Calculated properties

According to r2SCAN, Ag1 Li1 Sc2 (space group F-43m) has a polarization contrast in reflectance at 633 nm of 0 points, a mean interband contribution to Im ε between 800 and 2500 nm of 51.6, a mean absorption cross section per unit volume of a small sphere in water at wavelengths from 700 to 1350 nm of 3.8 μm² per μm³ and a mean absorption cross section per unit volume of a small sphere in water at wavelengths from 400 to 700 nm of 22.7 μm² per μm³.

According to HSE06, CaFe3Ti4O12 (space group R3) has a V/N of 10.3 Å^3/atom.